First-principles data

Compound	Space group	System	Method	DOS near E_F (about ±0.2 eV) [states/eV per atom]
Hf3Si2	P4/mbm	(101)-oriented surface, d_slab = 4.8 Å	hybrid DFT (HSE06)	0.510